DFT results

Calculations on rhombohedral La2ScAl3 intermetallic [R-3m] with r²SCAN yield an optical absorption per unit volume of a small spherical particle in water between 400 and 700 nm of 15 μm²/μm³ and an optical absorption per unit volume of a small spherical particle in water between 700 and 1350 nm of 4.0 μm²/μm³. With r²SCAN, we obtain for orthorhombic ZrNb5 intermetallic [Cmmm] an optical absorption per unit volume of a small spherical particle in water between 400 and 700 nm of 15 μm²/μm³ and an optical absorption per unit volume of a small spherical particle in water between 700 and 1350 nm of 3.4 μm²/μm³. Calculations on tetragonal Mg6CuZn intermetallic [I4/mmm] with r²SCAN yield an optical absorption per unit volume of a small spherical particle in water between 400 and 700 nm of 5.7 μm²/μm³ and an optical absorption per unit volume of a small spherical particle in water between 700 and 1350 nm of 1.7 μm²/μm³. With r²SCAN, we obtain for MoAl3 [C2/m] an optical absorption per unit volume of a small spherical particle in water between 400 and 700 nm of 6.3 μm²/μm³ and an optical absorption per unit volume of a small spherical particle in water between 700 and 1350 nm of 2.0 μm²/μm³. Calculations on tetragonal BaIrAsF [P4/nmm] with r²SCAN yield an optical absorption per unit volume of a small spherical particle in water between 400 and 700 nm of 12 μm²/μm³ and an optical absorption per unit volume of a small spherical particle in water between 700 and 1350 nm of 7.8 μm²/μm³. With r²SCAN, we obtain for Ta2NiPt [P4mm] an optical absorption per unit volume of a small spherical particle in water between 400 and 700 nm of 9.5 μm²/μm³ and an optical absorption per unit volume of a small spherical particle in water between 700 and 1350 nm of 4.4 μm²/μm³. Calculations on Cu2PtGa [P21/m] with r²SCAN yield an optical absorption per unit volume of a small spherical particle in water between 400 and 700 nm of 19 μm²/μm³ and an optical absorption per unit volume of a small spherical particle in water between 700 and 1350 nm of 4.2 μm²/μm³. With r²SCAN, we obtain for tetragonal La2Zn3Ga5 intermetallic [P-4m2] an optical absorption per unit volume of a small spherical particle in water between 400 and 700 nm of 12 μm²/μm³ and an optical absorption per unit volume of a small spherical particle in water between 700 and 1350 nm of 4.0 μm²/μm³. Calculations on tetragonal manganese zinc nitride Mn7ZnN2 [P4/mmm] with r²SCAN yield an optical absorption per unit volume of a small spherical particle in water between 400 and 700 nm of 14 μm²/μm³ and an optical absorption per unit volume of a small spherical particle in water between 700 and 1350 nm of 4.8 μm²/μm³. With r²SCAN, we obtain for tetragonal MgAg2 intermetallic [I4/mmm] an optical absorption per unit volume of a small spherical particle in water between 400 and 700 nm of 31 μm²/μm³ and an optical absorption per unit volume of a small spherical particle in water between 700 and 1350 nm of 1.0 μm²/μm³. Calculations on tetragonal Y2MgAu3Al4 intermetallic [P-4m2] with r²SCAN yield an optical absorption per unit volume of a small spherical particle in water between 400 and 700 nm of 20 μm²/μm³ and an optical absorption per unit volume of a small spherical particle in water between 700 and 1350 nm of 7.9 μm²/μm³. Calculations on monoclinic Sr2MgSn2 intermetallic [C2/m] with r²SCAN yield an optical absorption per unit volume of a small spherical particle in water between 400 and 700 nm of 12 μm²/μm³ and an optical absorption per unit volume of a small spherical particle in water between 700 and 1350 nm of 3.0 μm²/μm³. Calculations on orthorhombic lanthanum nickel phosphide La2NiP [Cmcm] with r²SCAN+rVV10 yield an optical absorption per unit volume of a small spherical particle in water between 400 and 700 nm of 18 μm²/μm³ and an optical absorption per unit volume of a small spherical particle in water between 700 and 1350 nm of 8.3 μm²/μm³. Calculations on monoclinic scandium niobium carbide Sc5NbC4 [C2/m] with r²SCAN yield an optical absorption per unit volume of a small spherical particle in water between 400 and 700 nm of 20 μm²/μm³ and an optical absorption per unit volume of a small spherical particle in water between 700 and 1350 nm of 5.9 μm²/μm³. Calculations on monoclinic Ni8SiAs2 [C2/m] with r²SCAN yield an optical absorption per unit volume of a small spherical particle in water between 400 and 700 nm of 19 μm²/μm³ and an optical absorption per unit volume of a small spherical particle in water between 700 and 1350 nm of 5.0 μm²/μm³. Calculations on tetragonal La3Ag2Au intermetallic [P4/mmm] with r²SCAN yield an optical absorption per unit volume of a small spherical particle in water between 400 and 700 nm of 29 μm²/μm³ and an optical absorption per unit volume of a small spherical particle in water between 700 and 1350 nm of 7.6 μm²/μm³. Calculations on Ti3NiIr2In2Ga [Amm2] with r²SCAN yield an optical absorption per unit volume of a small spherical particle in water between 400 and 700 nm of 10 μm²/μm³ and an optical absorption per unit volume of a small spherical particle in water between 700 and 1350 nm of 2.6 μm²/μm³. With r²SCAN, we obtain for rhombohedral Ni2Pd2Zn3 intermetallic [R-3m] an optical absorption per unit volume of a small spherical particle in water between 400 and 700 nm of 21 μm²/μm³ and an optical absorption per unit volume of a small spherical particle in water between 700 and 1350 nm of 5.2 μm²/μm³. With r²SCAN, we obtain for orthorhombic V5Ru6Pt intermetallic [Immm] an optical absorption per unit volume of a small spherical particle in water between 400 and 700 nm of 6.0 μm²/μm³ and an optical absorption per unit volume of a small spherical particle in water between 700 and 1350 nm of 2.4 μm²/μm³. With r²SCAN, we obtain for SrPd8Ga4 [I4/mmm] an optical absorption per unit volume of a small spherical particle in water between 400 and 700 nm of 19 μm²/μm³ and an optical absorption per unit volume of a small spherical particle in water between 700 and 1350 nm of 5.6 μm²/μm³. With r²SCAN, we obtain for orthorhombic Sr2Zn5Sn3 intermetallic [Ibam] an optical absorption per unit volume of a small spherical particle in water between 400 and 700 nm of 12 μm²/μm³ and an optical absorption per unit volume of a small spherical particle in water between 700 and 1350 nm of 5.6 μm²/μm³. With r²SCAN, we obtain for CaPaNi2P2 [P-3m1] an optical absorption per unit volume of a small spherical particle in water between 400 and 700 nm of 14 μm²/μm³ and an optical absorption per unit volume of a small spherical particle in water between 700 and 1350 nm of 4.0 μm²/μm³. Calculations on Mg3Pt2In [Cmmm] with r²SCAN yield an optical absorption per unit volume of a small spherical particle in water between 400 and 700 nm of 21 μm²/μm³ and an optical absorption per unit volume of a small spherical particle in water between 700 and 1350 nm of 3.4 μm²/μm³. With r²SCAN, we obtain for Sr3Ga8Al3 [Immm] an optical absorption per unit volume of a small spherical particle in water between 400 and 700 nm of 10 μm²/μm³ and an optical absorption per unit volume of a small spherical particle in water between 700 and 1350 nm of 4.4 μm²/μm³. Calculations on La2In3Ga [Pmm2] with r²SCAN yield an optical absorption per unit volume of a small spherical particle in water between 400 and 700 nm of 15 μm²/μm³ and an optical absorption per unit volume of a small spherical particle in water between 700 and 1350 nm of 5.0 μm²/μm³. Calculations on tetragonal LaMg4 intermetallic [I4/m] with r²SCAN yield an optical absorption per unit volume of a small spherical particle in water between 400 and 700 nm of 20 μm²/μm³ and an optical absorption per unit volume of a small spherical particle in water between 700 and 1350 nm of 3.7 μm²/μm³. With r²SCAN, we obtain for Ti5NbN6 [C2/m] an optical absorption per unit volume of a small spherical particle in water between 400 and 700 nm of 48 μm²/μm³ and an optical absorption per unit volume of a small spherical particle in water between 700 and 1350 nm of 1.4 μm²/μm³. Calculations on tetragonal Pd2PtSn intermetallic [P4/mmm] with r²SCAN yield an optical absorption per unit volume of a small spherical particle in water between 400 and 700 nm of 12 μm²/μm³ and an optical absorption per unit volume of a small spherical particle in water between 700 and 1350 nm of 2.2 μm²/μm³. Calculations on rhombohedral Bi6SbO12 [R-3] with r²SCAN yield an optical absorption per unit volume of a small spherical particle in water between 400 and 700 nm of 1.6 μm²/μm³ and an optical absorption per unit volume of a small spherical particle in water between 700 and 1350 nm of 2.4 μm²/μm³. Calculations on monoclinic La3Te2S [C2/m] with r²SCAN+rVV10 yield an optical absorption per unit volume of a small spherical particle in water between 400 and 700 nm of 20 μm²/μm³ and an optical absorption per unit volume of a small spherical particle in water between 700 and 1350 nm of 19 μm²/μm³. With r²SCAN, we obtain for LaYCuZn [P4mm] an optical absorption per unit volume of a small spherical particle in water between 400 and 700 nm of 21 μm²/μm³ and an optical absorption per unit volume of a small spherical particle in water between 700 and 1350 nm of 6.5 μm²/μm³. Calculations on tetragonal Ti4WAu3 intermetallic [P4/mmm] with r²SCAN yield an optical absorption per unit volume of a small spherical particle in water between 400 and 700 nm of 16 μm²/μm³ and an optical absorption per unit volume of a small spherical particle in water between 700 and 1350 nm of 6.2 μm²/μm³.